Computed values

We ran HSEsol on Y3TaO7 (C2221) and found that its calculated direct gap E<sub>g</sub>,dir is 5.470 eV.

We ran PBEsol on BaCdPt<sub>2</sub>In (No. 22) and found that its calculated band gap is 0.00 eV.